Relaxed structures from a DFT study of these cases:
- N on O's site with added H near the interface of amorphous Al2O3 on amorphous InGa3Zn2O8
- N on O's site near the interface of amorphous Al2O3 on amorphous InGa3Zn2O8

They can include metastable forms and reference structures, such as a clean host or a free molecule. Learned potentials proposed many of the starting structures, and made any amorphous part.

A periodic cell (Al52Ga30HIn10NO157Zn20, charge +6), relaxed in r2SCAN:
271
Lattice="11 0 0 0 11 0 0 0 25.3497" pbc="T T T"
Ga 8.595 4.01 0.1
In 2.417 3.477 0.167
Ga 5.293 5.002 0.36
Zn 3.872 0.611 0.77
O 9.122 5.601 0.892
O 7.563 9.013 0.921
Ga 3.064 7.2 0.968
Ga 9.397 9.092 1.002
O 6.32 6.503 1.118
Zn 8.164 1.121 1.18
O 5.754 3.173 1.209
O 1.369 7.872 1.154
O 3.687 5.495 1.279
O 9 2.861 1.502
In 0.079 6.136 1.471
Zn 0.025 2.583 1.625
Zn 1.255 10.364 1.875
O 9.397 10.733 1.883
O 2.877 2.951 2.138
O 4.251 8.056 2.172
O 9.719 7.833 2.321
O 3.155 10.826 2.334
Zn 8.23 6.523 2.427
O 6.759 0.719 2.453
O 0.079 4.276 2.604
O 0.761 1.113 2.694
Ga 5.567 6.902 2.792
Ga 5.868 2.301 2.852
Zn 3.688 4.45 3.107
In 7.243 9.818 3.114
Zn 9.123 3.711 3.233
Ga 3.849 9.443 3.29
Ga 10.203 0.316 3.514
O 0.868 6.61 3.511
O 6.971 7.808 3.534
Ga 2.427 1.714 3.563
O 5.37 5.305 3.647
O 0.42 9.754 3.659
Ga 10.762 8.014 3.826
O 4.417 1.943 3.979
O 8.608 5.389 4.022
Ga 0.934 4.84 4.14
O 9.611 1.974 4.199
O 7.045 2.988 4.156
O 5.316 10.023 4.305
O 1.446 2.912 4.628
O 8.651 10.669 4.629
O 2.771 5.144 4.809
O 3.191 8.609 4.813
Ga 7.901 1.56 5.118
In 6.858 4.923 5.064
O 2.688 0.464 5.193
Zn 1.694 9.746 5.175
Ga 4.625 0.642 5.356
O 9.832 7.9 5.358
Zn 3.086 6.853 5.664
Zn 10.481 2.845 5.792
O 0.046 4.755 5.814
Zn 9.587 6.04 5.774
Ga 5.165 8.852 5.833
O 6.388 0.872 6.04
O 5.113 7.062 6.148
In 2.235 3.776 6.338
In 9.089 9.554 6.423
O 8.649 2.56 6.515
H 4.665 2.829 6.494
O 6.974 9.047 6.66
O 0.534 10.04 6.704
O 3.89 2.323 6.791
O 7.922 5.627 6.82
O 5.33 4.392 6.855
Zn 1.648 0.618 7.043
O 4.6 10.208 7.031
O 1.755 7.254 7.136
O 0.928 2.43 7.271
Zn 6.779 7.171 7.279
Ga 6.458 10.631 7.657
N 4.785 4.892 7.834
O 3.523 5.062 7.767
Ga 0.631 8.538 7.837
O 9.807 8.307 7.979
O 8.378 10.942 8.061
In 7.914 2.18 8.358
Ga 4.213 1.724 8.55
O 2.92 0.419 8.664
O 5.971 1.302 8.653
Zn 2.643 6.784 8.741
Zn 8.457 5.163 8.759
Ga 0.172 2.617 8.963
O 4.118 7.964 8.961
Ga 3.905 9.786 9.028
O 10.923 0.799 9.152
O 9.54 3.396 9.204
O 7.335 7.152 9.178
O 5.79 9.931 9.518
O 7.115 3.861 9.555
Ga 9.049 7.836 9.562
O 1.155 8.99 9.56
O 4.137 3.069 9.81
O 1.372 3.776 9.779
Ga 9.406 10.949 9.785
Ga 5.459 4.362 9.9
O 9.733 6.174 9.908
Zn 1.409 10.925 10.131
In 5.728 7.889 10.304
O 8.13 1.203 10.412
O 1.93 6.481 10.534
Zn 6.28 0.499 10.581
O 9.122 9.328 10.626
O 4.937 5.857 10.706
In 0.168 5.164 10.934
O 3.172 9.791 10.886
Ga 2.633 3.08 10.954
In 8.704 2.979 11.339
Ga 1.916 8.384 11.252
O 2.197 1.394 11.39
Ga 3.365 5.976 11.651
O 10.805 10.966 11.683
O 10.644 3.294 11.913
O 5.257 1.096 12.056
O 8.246 4.829 12.217
Zn 3.644 0.079 12.311
O 3.129 4.271 12.258
O 6.262 7.857 12.25
Ga 9.986 9.449 12.448
Zn 7.839 6.654 12.498
O 0.515 8.244 12.54
O 3.179 7.543 12.558
Ga 0.948 0.934 12.754
O 0.404 5.436 13.014
O 8.639 8.34 13.149
O 8.232 1.872 13.384
Ga 6.325 1.631 13.479
O 6.224 3.55 13.491
O 2.143 10.754 13.522
Ga 6.902 8.915 13.63
Al 10.945 3.82 13.654
Zn 4.473 4.278 13.712
Al 0.662 6.95 13.812
Al 7.838 4.248 13.853
O 0.818 2.271 13.964
O 6.548 10.653 14.038
O 9.951 10.405 14.219
Al 3.57 7.465 14.307
O 4.702 6.117 14.384
O 9.414 3.843 14.588
O 7.638 5.874 14.655
Ga 9.273 1.068 14.782
O 2.099 6.566 14.824
O 10.453 7.346 14.994
O 3.513 9.105 15.002
O 6.286 8.034 15.158
O 5.587 1.705 15.282
O 3.441 3.768 15.341
Al 2.243 10.404 15.258
Al 10.198 9.111 15.447
O 0.722 4.124 15.589
Al 5.998 6.255 15.586
Al 6.383 0.209 15.724
Al 2.257 5.041 15.749
Al 8.919 6.703 15.722
Al 1.215 2.321 15.778
O 2.382 1.032 15.972
O 0.766 9.685 16.043
O 8.089 0.486 16.125
O 10.443 1.889 16.126
Al 4.844 3.069 16.208
O 8.704 8.487 16.161
Al 9.887 3.677 16.401
O 5.938 4.511 16.409
Al 7.028 8.559 16.737
Al 4.219 9.124 16.65
O 5.776 9.928 16.718
O 9.226 5.327 16.812
O 8.203 3.051 17.033
O 4.261 7.42 16.963
O 7.097 6.639 17.111
Al 7.503 4.672 17.308
O 3.002 10.148 17.372
O 2.394 5.356 17.469
Al 8.199 1.417 17.642
O 4.402 2.213 17.663
O 1.632 2.62 17.723
Al 2.836 1.072 17.845
Al 1.208 9.649 17.816
Al 3.009 6.922 18.087
O 1.565 7.936 18.201
O 10.53 3.647 18.298
O 6.692 0.812 18.361
O 7.235 8.772 18.475
O 10.51 9.253 18.511
O 1.179 0.293 18.631
Al 0.142 1.878 18.625
Al 1.383 4.335 18.55
O 9.545 0.973 18.702
Al 7.549 7.044 18.884
O 7.755 4.855 19.068
O 9.281 6.894 19.105
Al 10.982 7.581 19.12
Al 5.25 1.725 19.169
Al 9.659 5.093 19.191
O 0.441 5.733 19.319
Al 6.598 10.236 19.36
Al 9.653 10.379 19.549
O 3.627 0.928 19.576
O 3.723 6.812 19.679
O 5.038 9.392 19.755
O 2.405 4.174 20.047
O 6.239 6.575 19.974
O 6.051 3.063 20.161
O 0.799 2.008 20.334
Al 6.392 4.853 20.442
O 8.1 10.152 20.374
Al 1.284 0.276 20.615
O 5.85 0.576 20.636
Al 5.11 7.832 20.641
Al 4.107 10.575 20.712
Al 3.22 5.58 20.797
O 0.335 7.775 20.833
O 2.404 9.886 20.773
O 9.844 4.755 20.945
O 10.691 10.591 20.939
Al 1.724 3.107 21.306
Al 0.295 5.96 21.388
Al 6.611 1.932 21.466
O 4.714 4.932 21.544
Al 1.967 8.229 21.609
O 2.025 6.341 21.793
O 6.373 8.338 21.874
Al 7.695 9.409 21.932
O 8.326 2.187 21.966
O 7.358 4.886 21.996
O 3.83 8.071 21.952
Al 8.874 3.911 22.116
O 3.207 2.573 22.157
O 0.894 4.096 22.427
O 1.446 0.679 22.602
O 9.236 8.871 22.575
Al 10.664 9.949 22.558
O 4.298 10.858 22.6
Al 4.478 3.638 22.716
O 5.805 2.491 22.937
O 1.048 8.934 23.049
O 7.285 10.833 23.012
Al 3.099 1.049 23.058
O 10.553 6.256 23.076
Al 8.553 1.081 23.4
Al 6.864 5.748 23.448
Al 4.41 7.87 23.573
O 10.113 0.309 23.667
Al 9.513 7.509 23.653
O 9.477 3.969 23.792
Al 0.114 4.706 23.831
Al 5.664 10.612 23.764
O 5.341 6.421 24.06
O 7.864 7.055 24.109
Al 0.795 0.876 24.357
O 4.267 3.845 24.476
O 5.529 8.985 24.453
O 2.989 7.966 24.632
O 2.741 1.377 24.74
O 6.872 4.38 24.671
O 7.812 1.882 24.774
Al 6.079 2.503 24.8
Al 1.235 8.673 24.81
O 5.399 0.817 25.023
O 10.34 8.32 24.986
O 0.485 2.458 25.113
O 1.092 5.119 25.23
Al 6.687 7.849 25.261
O 1.091 10.381 25.345

A periodic cell (Al52Ga30HIn10NO157Zn20, charge +5, net moment 1 μB), relaxed in r2SCAN:
271
Lattice="11 0 0 0 11 0 0 0 25.3497" pbc="T T T"
Ga 8.516 4.085 0.117
In 2.434 3.616 0.153
Ga 5.278 5.085 0.326
Zn 3.806 0.963 0.866
O 9.095 5.66 0.902
O 7.566 9.09 0.919
Ga 3.048 7.266 1.019
Ga 9.395 9.142 1.021
O 6.257 6.585 1.097
Zn 8.178 1.159 1.162
O 5.789 3.248 1.197
O 3.637 5.513 1.244
O 1.359 7.973 1.183
O 8.99 2.922 1.488
In 0.063 6.194 1.493
Zn 0.008 2.658 1.577
Zn 1.288 10.361 1.838
O 9.416 10.789 1.868
O 2.995 2.82 1.992
O 4.223 8.111 2.222
O 9.716 7.88 2.338
O 3.155 10.897 2.324
O 6.762 0.76 2.417
Zn 8.217 6.575 2.469
O 0.763 1.161 2.583
O 0.116 4.318 2.599
Ga 5.948 2.371 2.835
Ga 5.551 6.948 2.814
Zn 3.738 4.382 3.075
In 7.237 9.885 3.155
Zn 9.133 3.752 3.262
Ga 3.872 9.557 3.329
Ga 10.246 0.361 3.484
Ga 2.438 1.668 3.49
O 0.877 6.659 3.5
O 6.967 7.867 3.509
O 5.397 5.306 3.576
O 0.456 9.811 3.656
Ga 10.788 8.073 3.828
O 4.462 2.115 3.942
O 8.512 5.413 4.022
O 9.688 2.012 4.175
O 7.124 2.991 4.153
Ga 0.974 4.883 4.164
O 5.349 10.12 4.326
O 1.559 2.939 4.566
O 8.697 10.71 4.626
O 2.817 5.176 4.731
O 3.246 8.641 4.824
O 2.771 0.431 5.027
Ga 7.977 1.571 5.117
In 6.771 4.897 5.121
Zn 1.727 9.737 5.199
O 9.839 7.953 5.343
Ga 4.681 0.919 5.39
O 10.97 4.797 5.719
Zn 9.543 6.075 5.694
Zn 3.162 6.852 5.652
Zn 10.604 2.877 5.771
Ga 5.18 8.923 5.821
O 6.462 0.869 6.055
O 5.165 7.116 6.083
In 2.635 3.646 6.214
In 9.138 9.589 6.45
O 8.76 2.538 6.499
O 5.299 4.248 6.66
O 7.034 9.067 6.655
O 0.642 10.131 6.741
O 3.836 2.031 6.758
O 7.938 5.655 6.821
Zn 1.889 0.702 6.948
O 1.876 7.399 7.139
O 1.043 2.482 7.191
O 4.659 10.125 7.17
Zn 6.775 7.184 7.261
N 4.879 4.862 7.716
O 3.512 5.036 7.702
Ga 6.515 10.624 7.669
Ga 0.725 8.623 7.866
O 9.905 8.318 7.975
O 8.433 10.939 8.113
In 7.978 2.138 8.301
Ga 4.259 1.652 8.464
Zn 8.561 5.178 8.643
Zn 2.792 6.688 8.629
O 2.971 0.332 8.728
O 6.035 1.294 8.673
Ga 0.25 2.64 8.847
Ga 3.991 9.719 9.049
O 9.615 3.434 9.105
O 4.22 7.867 9.132
O 10.957 0.857 9.193
O 7.407 7.189 9.154
O 7.193 3.866 9.49
Ga 5.462 4.267 9.504
Ga 9.133 7.847 9.545
O 1.114 9.022 9.642
O 5.86 9.953 9.593
O 4.175 2.98 9.767
O 1.413 3.755 9.785
Ga 9.483 0.002 9.91
O 9.745 6.161 9.958
Zn 1.48 10.953 10.064
In 5.909 7.983 10.339
O 8.165 1.257 10.453
O 2.03 6.477 10.477
Zn 6.3 0.581 10.591
O 9.133 9.323 10.648
O 5.141 5.637 10.805
Ga 2.696 3.031 10.902
In 0.262 5.165 10.889
O 3.234 9.736 10.921
In 8.695 3.146 11.135
Ga 1.953 8.375 11.245
O 2.201 1.374 11.396
H 5.785 5.468 11.524
Ga 3.38 5.958 11.647
O 10.717 0.012 11.717
O 10.585 3.338 11.889
O 5.235 1.074 12.079
O 3.144 4.252 12.21
O 8.089 4.775 12.239
Zn 3.62 0.049 12.317
O 6.276 7.7 12.296
Ga 9.999 9.437 12.458
Zn 7.986 6.601 12.622
O 3.208 7.49 12.584
O 0.541 8.238 12.555
Ga 0.926 0.965 12.736
O 0.458 5.436 12.987
O 8.646 8.323 13.163
Ga 6.267 1.63 13.501
O 6.129 3.535 13.527
O 2.083 10.748 13.515
O 8.151 2.007 13.591
Al 10.93 3.834 13.608
Ga 6.889 8.855 13.633
Zn 4.381 4.218 13.739
Al 0.669 6.936 13.825
O 0.857 2.33 13.934
Al 7.829 4.061 13.875
O 6.571 10.606 14.021
O 9.91 10.376 14.24
O 4.667 6.054 14.42
Al 3.571 7.434 14.35
O 9.466 3.927 14.602
O 7.634 5.778 14.679
Ga 9.235 1.034 14.827
O 2.088 6.55 14.858
O 10.429 7.297 14.99
O 3.471 9.093 15.009
O 6.263 7.966 15.143
Al 2.186 10.385 15.246
O 5.545 1.638 15.3
O 3.392 3.698 15.357
Al 10.159 9.066 15.458
Al 6.01 6.175 15.572
Al 6.377 0.154 15.708
O 0.727 4.122 15.684
Al 8.91 6.629 15.746
Al 1.213 2.326 15.767
Al 2.265 5.025 15.784
O 2.338 1.002 15.97
O 10.435 1.869 16.085
O 0.729 9.645 16.055
O 8.069 0.413 16.163
Al 4.814 3.016 16.22
O 8.672 8.418 16.167
Al 9.89 3.652 16.416
O 5.907 4.453 16.431
Al 6.984 8.503 16.733
Al 4.173 9.124 16.665
O 5.747 9.883 16.689
O 9.198 5.286 16.88
O 8.173 2.998 16.997
O 4.234 7.43 16.985
O 7.06 6.595 17.121
Al 7.474 4.613 17.331
O 2.973 10.147 17.398
O 2.5 5.304 17.492
Al 8.164 1.377 17.658
O 4.361 2.167 17.674
O 1.608 2.585 17.741
Al 1.179 9.62 17.835
Al 2.793 1.042 17.858
Al 2.997 6.908 18.108
O 1.57 7.932 18.221
O 10.462 3.546 18.309
O 6.653 0.78 18.375
Al 1.343 4.32 18.487
O 7.193 8.76 18.467
O 10.49 9.198 18.536
O 1.139 0.264 18.65
Al 0.104 1.843 18.648
O 9.51 0.911 18.707
Al 7.506 7.041 18.893
O 0.344 5.728 18.958
O 7.73 4.792 19.084
Al 9.642 5.094 19.147
Al 10.958 7.507 19.114
Al 5.207 1.688 19.18
O 9.21 6.894 19.176
Al 6.571 10.212 19.382
O 3.584 0.903 19.603
Al 9.621 10.322 19.567
O 3.653 6.825 19.729
O 5.018 9.373 19.794
O 6.17 6.543 19.927
O 6.002 3.044 20.145
O 2.259 4.22 20.07
O 0.751 1.976 20.356
Al 6.356 4.835 20.418
O 8.067 10.107 20.401
Al 1.25 0.25 20.633
O 5.821 0.56 20.648
Al 5.079 7.802 20.66
Al 4.067 10.55 20.742
Al 3.163 5.568 20.819
O 0.351 7.606 20.839
O 2.365 9.855 20.785
O 9.895 4.778 20.93
O 10.666 10.535 20.955
Al 1.646 3.104 21.32
Al 6.583 1.931 21.45
O 4.681 4.918 21.506
Al 0.287 5.898 21.631
Al 1.947 8.195 21.623
O 8.295 2.205 21.934
O 2.041 6.303 21.917
O 6.386 8.238 21.878
O 7.341 4.923 21.962
O 3.811 8.097 21.972
Al 7.662 9.374 21.971
Al 8.854 3.945 22.084
O 3.158 2.601 22.15
O 0.828 4.089 22.474
O 1.414 0.687 22.595
O 9.217 8.861 22.618
Al 10.628 9.966 22.603
O 4.253 10.881 22.622
Al 4.455 3.644 22.695
O 5.785 2.509 22.912
O 1.007 8.917 23.044
O 7.237 10.832 23.023
Al 3.06 1.083 23.073
O 10.493 6.174 23.225
Al 8.499 1.114 23.389
Al 6.825 5.818 23.399
Al 4.376 7.89 23.596
O 10.073 0.366 23.658
Al 9.497 7.496 23.714
O 9.368 3.93 23.789
Al 5.612 10.667 23.811
Al 0.054 4.486 23.978
O 5.273 6.412 24.016
O 7.822 7.094 24.128
Al 0.757 0.969 24.339
O 5.514 9.011 24.448
O 4.282 3.851 24.46
O 6.839 4.444 24.636
O 2.632 1.484 24.724
O 2.968 8.007 24.661
O 7.751 1.891 24.769
Al 6.043 2.563 24.786
Al 1.22 8.722 24.816
O 5.299 0.908 25.02
O 0.407 2.647 24.983
O 10.331 8.354 25.01
O 1.067 5.181 25.256
Al 6.69 7.925 25.288
O 1.042 10.449 25.304

A periodic cell (Al52Ga30HIn10NO157Zn20, charge +5, net moment 1 μB), relaxed in r2SCAN:
271
Lattice="11 0 0 0 11 0 0 0 25.3497" pbc="T T T"
In 2.461 3.603 0.148
Ga 8.513 4.035 0.098
Ga 5.302 5.059 0.322
Zn 3.81 0.934 0.863
O 9.062 5.608 0.919
Ga 3.07 7.199 1.028
O 7.583 9.036 0.958
Ga 9.408 9.108 1.038
Zn 8.186 1.122 1.147
O 6.267 6.553 1.126
O 5.802 3.232 1.178
O 1.371 7.877 1.215
O 3.665 5.455 1.256
In 0.028 6.21 1.406
O 9.024 2.885 1.483
Zn 0.028 2.702 1.566
Zn 1.26 10.406 1.847
O 9.452 10.772 1.848
O 3.007 2.794 1.981
O 9.754 7.816 2.348
O 4.204 8.033 2.271
O 3.138 10.863 2.309
O 6.746 0.714 2.368
Zn 8.212 6.53 2.5
O 0.752 1.199 2.58
O 0.149 4.416 2.554
Ga 5.936 2.322 2.795
Ga 5.565 6.895 2.848
Zn 3.803 4.341 3.132
Zn 9.093 3.719 3.242
In 7.215 9.854 3.166
Ga 3.854 9.524 3.304
Ga 10.23 0.401 3.479
Ga 2.428 1.702 3.487
O 6.973 7.827 3.549
O 5.45 5.285 3.669
O 0.438 9.845 3.667
O 0.957 6.772 3.812
O 4.461 2.155 3.934
Ga 10.739 8.12 3.868
O 7.157 2.968 4.044
Ga 0.97 4.824 4.144
O 8.572 5.382 4.053
O 9.715 2.039 4.231
O 5.338 10.075 4.265
O 1.548 2.951 4.567
O 8.673 10.754 4.579
O 2.806 5.176 4.691
O 3.244 8.672 4.871
O 2.764 0.482 5.007
Ga 7.952 1.591 5.097
In 6.87 4.771 5.188
Zn 1.718 9.837 5.2
Zn 2.357 6.977 5.315
Ga 4.623 0.989 5.425
O 9.75 8.018 5.359
O 0.022 4.822 5.746
Zn 9.6 6.112 5.705
Ga 5.122 8.992 5.806
Zn 10.5 2.946 5.863
O 6.41 0.929 5.978
In 2.565 3.719 6.245
O 8.571 2.759 6.43
O 5.18 7.224 6.383
O 7.013 9.149 6.549
In 9.141 9.704 6.453
O 5.279 4.26 6.63
O 3.76 2.083 6.782
O 7.99 5.703 6.82
O 0.641 10.191 6.757
Zn 1.887 0.772 6.982
O 1.687 7.392 7.131
O 4.637 10.258 7.082
O 0.966 2.511 7.206
H 4.673 7.287 7.225
Zn 7.06 7.341 7.228
Ga 6.509 10.703 7.594
N 4.871 4.855 7.703
O 3.496 5.043 7.697
O 8.377 0.075 7.924
Ga 0.648 8.689 7.908
O 9.826 8.415 8.003
In 7.981 2.173 8.289
Ga 4.278 1.749 8.483
Zn 2.691 6.677 8.595
O 2.997 0.395 8.729
O 6.034 1.311 8.658
Zn 8.538 5.241 8.681
Ga 0.248 2.67 8.906
O 4.148 7.941 8.851
Ga 4.003 9.781 8.99
O 9.599 3.457 9.069
O 7.423 7.244 9.171
O 10.988 0.888 9.288
O 7.17 3.918 9.486
O 5.851 9.912 9.527
Ga 5.441 4.415 9.583
Ga 9.119 7.928 9.611
O 1.048 9.079 9.676
O 4.21 3.03 9.805
O 1.431 3.78 9.8
O 9.765 6.222 9.931
Zn 1.569 10.974 10.065
Ga 9.629 0.123 10.252
In 5.768 7.875 10.271
O 1.983 6.52 10.448
O 8.174 1.281 10.455
Zn 6.323 0.512 10.557
O 4.979 5.849 10.583
O 9.143 9.389 10.728
Ga 2.723 3.058 10.925
In 0.256 5.201 10.882
O 3.24 9.71 10.88
In 8.617 3.226 11.096
Ga 1.921 8.367 11.246
O 2.227 1.385 11.411
Ga 3.43 5.972 11.554
O 10.549 3.317 11.812
O 10.685 0.039 11.872
O 5.282 1.017 12.067
O 3.147 4.291 12.211
Zn 3.664 0.007 12.306
O 8.189 4.796 12.307
O 6.195 7.824 12.263
Zn 7.718 6.578 12.601
O 3.157 7.473 12.558
O 0.523 8.229 12.574
Ga 9.964 9.38 12.558
Ga 0.99 0.986 12.778
O 0.446 5.41 12.977
O 8.594 8.255 13.184
Ga 6.288 1.607 13.508
O 6.158 3.507 13.527
Al 10.868 3.809 13.513
O 2.127 10.746 13.528
O 8.175 1.991 13.638
Ga 6.872 8.875 13.638
Zn 4.428 4.255 13.702
Al 0.669 6.903 13.824
O 0.867 2.383 13.934
Al 7.846 4.049 13.906
O 6.586 10.621 14.054
Al 3.555 7.416 14.3
O 9.888 10.317 14.302
O 4.674 6.069 14.436
O 9.5 3.936 14.619
O 7.605 5.747 14.718
Ga 9.24 1 14.857
O 2.089 6.531 14.856
O 10.441 7.272 14.999
O 3.49 9.061 14.999
O 6.285 7.969 15.163
O 5.552 1.634 15.312
O 3.406 3.7 15.333
Al 2.219 10.369 15.269
Al 10.18 9.023 15.514
Al 5.987 6.185 15.62
Al 6.386 0.159 15.74
Al 8.915 6.599 15.727
Al 1.22 2.337 15.775
O 0.749 4.12 15.825
Al 2.287 5.018 15.795
O 2.336 1.004 15.966
O 10.451 1.853 16.087
O 0.758 9.619 16.062
O 8.081 0.39 16.2
Al 4.811 3.014 16.214
O 8.697 8.372 16.209
Al 9.919 3.65 16.428
O 5.896 4.447 16.46
Al 4.204 9.095 16.646
Al 7.008 8.495 16.748
O 5.764 9.878 16.715
O 9.2 5.277 16.897
O 8.186 2.988 16.998
O 4.287 7.415 17.019
O 7.05 6.585 17.156
Al 7.477 4.603 17.332
O 2.993 10.135 17.357
O 2.56 5.291 17.506
Al 8.182 1.374 17.676
O 4.367 2.153 17.672
Al 2.808 1.032 17.849
O 1.626 2.553 17.777
Al 1.207 9.594 17.834
Al 3.038 6.893 18.125
O 1.609 7.919 18.24
O 10.465 3.515 18.331
O 6.67 0.775 18.396
Al 1.357 4.308 18.453
O 7.222 8.758 18.484
O 10.509 9.169 18.529
O 1.161 0.229 18.655
O 9.527 0.884 18.719
Al 0.119 1.822 18.66
O 0.349 5.714 18.906
Al 7.522 7.034 18.903
O 7.741 4.765 19.092
Al 9.652 5.077 19.133
Al 10.977 7.481 19.11
Al 5.215 1.674 19.174
O 9.221 6.878 19.206
Al 6.59 10.2 19.395
O 3.601 0.872 19.598
Al 9.632 10.287 19.565
O 3.672 6.815 19.758
O 5.047 9.348 19.824
O 6.193 6.531 19.949
O 6.003 3.027 20.148
O 2.255 4.214 20.067
O 0.766 1.933 20.373
Al 6.376 4.817 20.412
O 8.083 10.09 20.423
Al 1.268 0.207 20.606
O 5.829 0.541 20.66
Al 5.099 7.779 20.686
Al 4.09 10.532 20.748
Al 3.174 5.547 20.827
O 0.38 7.569 20.837
O 2.389 9.827 20.8
O 9.921 4.759 20.924
O 10.687 10.493 20.949
Al 1.657 3.085 21.301
Al 6.596 1.915 21.441
O 4.689 4.892 21.516
Al 0.305 5.871 21.636
Al 1.967 8.163 21.634
O 8.306 2.187 21.93
O 2.059 6.274 21.94
O 6.411 8.205 21.919
O 7.358 4.907 21.96
O 3.829 8.073 22
Al 7.685 9.353 21.991
O 3.154 2.553 22.148
Al 8.871 3.929 22.071
O 0.844 4.057 22.468
O 1.403 0.612 22.624
O 9.248 8.864 22.648
Al 10.673 9.97 22.61
O 4.263 10.851 22.635
Al 4.457 3.601 22.679
O 5.795 2.479 22.905
O 7.252 10.813 23.042
Al 3.049 1.035 23.075
O 1.016 8.871 23.066
O 10.5 6.141 23.226
Al 8.508 1.103 23.387
Al 6.836 5.814 23.387
Al 4.394 7.883 23.621
O 10.077 0.354 23.677
Al 9.518 7.476 23.708
O 9.382 3.896 23.781
Al 5.624 10.649 23.819
Al 0.07 4.441 23.968
O 5.298 6.411 24.05
O 7.844 7.073 24.138
Al 0.76 0.942 24.355
O 4.295 3.824 24.445
O 5.531 9 24.48
O 6.845 4.427 24.618
O 2.629 1.446 24.729
O 2.987 7.991 24.697
O 7.761 1.891 24.769
Al 6.04 2.547 24.77
Al 1.235 8.677 24.837
O 5.306 0.893 25.023
O 0.424 2.636 24.98
O 10.351 8.268 25.055
O 1.085 5.159 25.233
Al 6.701 7.886 25.301
O 1.028 10.403 25.322
